DFT results

When CdHfBr6 in P-31c is calculated with r2SCAN+rVV10 shifted to the HSE06 gap, the refractive index perpendicular to the c axis at 589 nm is 2.11 and the refractive index at 589 nm for light polarized along c is 2.07.
We ran r2SCAN+rVV10 on Cs2OsI2Cl4 in I4/mmm and found that its maximum spin moment within an atomic sphere is 1.20 μ_B.
We ran DFT-r2SCAN on Ti5GaAs2 in I4/mcm and found that its Bader partial charge averaged over Ti sites is 1.02 e, its Bader partial charge averaged over Ga sites is -1.49 e and its Bader partial charge averaged over As sites is -1.81 e.
When orthorhombic Co6TaZn5 in Cmmm, No. 65 is calculated with DFT-r2SCAN, the volume is 12 Å^3/atom.
When monoclinic GeS3Sn in P21/c, No. 14 is calculated with r2SCAN+rVV10, the main component V_zz of the EFG tensor at Sn is -13.4 ×10²¹ V/m², the tin electric field gradient (EFG) asymmetry parameter is 0.18, the main component V_zz of the EFG tensor at Ge is 3.03 ×10²¹ V/m², the germanium electric field gradient (EFG) asymmetry parameter is 0.46, the size of the Ge NMR quadrupolar coupling C_Q is 14.3 MHz and the highest-frequency Ge NQR line is 2.35 MHz.
We ran r2SCAN+rVV10 on tetragonal BiTeY in I4/mmm, No. 139 and found that its mean energy of the filled tellurium 5s states measured from the Fermi level is -11.05 eV, its Te 5p PDOS per atom integrated over occupied states is 4.6 and its mean energy of the filled tellurium 5p states measured from the Fermi level is -2.67 eV.
We ran DFT-r2SCAN on cubic AsCu3F12 in Im-3m, No. 229 and found that its maximum spin moment within an atomic sphere is 0.87 μ_B.
When monoclinic COTi3 in C2/c, No. 15 is calculated with DFT-r2SCAN, the real part ε_1 of the complex permittivity for 633 nm light is -2.8 and the optical dielectric constant (imaginary part, 633 nm) is 21.
When MnPt2Zn6 in C2/m is calculated with DFT-r2SCAN, the Mn 3d PDOS per atom integrated over occupied states is 5.6, the mean energy of the filled manganese 3d states measured from the Fermi level is -3.41 eV, the Pt 5d PDOS per atom integrated over occupied states is 9.3, the mean energy of the filled platinum 5d states measured from the Fermi level is -3.82 eV, the Zn 3d PDOS per atom integrated over occupied states is 10 and the mean energy of the filled zinc 3d states measured from the Fermi level is -7.88 eV.
When orthorhombic NiPtRuU in Pmmm, No. 47 is calculated with DFT-r2SCAN, the R at λ = 450 nm is 56 %, the R at λ = 550 nm is 54 %, the R at λ = 633 nm is 55 % and the R at λ = 650 nm is 54 %.
We ran r2SCAN+rVV10 on trigonal CoPt2Te6 in P-31m, No. 162 and found that its real part ε_1 of the complex permittivity for 633 nm light is -0.45 and its optical dielectric constant (imaginary part, 633 nm) is 24.
We ran r2SCAN+rVV10 on CoIn6Bi2 in P-62m and found that its Bader partial charge averaged over Co sites is -0.53 e, its Bader partial charge averaged over In sites is 0.20 e and its Bader partial charge averaged over Bi sites is -0.34 e.